According to r2SCAN+D3(BJ), a 2D sheet of CdZnCl₄ [C2/m, No. 12] (2-layer slab) has a CBM depth below vacuum of 3.64 eV. At the HSE06@PBE level, SiSn (0001) [P6̄m2, No. 187] (7.0 Å thick hydrogen-passivated film) shows a CBM depth below vacuum of 3.72 eV. At the PBE level, CaH₂ [P4₂/mnm, No. 136] shows a B0 of 39 GPa. According to PBE, VMoN₂ (101̄0) [P3̄m1, No. 164] (7.3 Å thick layer) has an E_surf of 2.06 J/m^2. According to PBE, the (110) surface of Fe2PtPd [Pmmm] (4.3 Å film) has a net spin moment of 1.72 μB per atom. At the r²SCAN level, a neutral silicon interstitial (Siᵢ) in SnSi₂ [P3m1, No. 156] (24-atom cell, Sn-rich growth conditions) (remark: doubtful: it includes the strain energy of another functional's geometry) shows a formation energy of 2.83 eV. According to revPBE, TiIrO₄ (010) [Cmmm, No. 65] (12.9 Å thick layer) has an average DOS within approximately ±0.2 eV of the Fermi level of 0.459 states/eV per atom. At the PBE level, the (010) surface of CaCdZn [Ima2] (8.0 Å film) shows an E_surf of 0.78 J/m^2.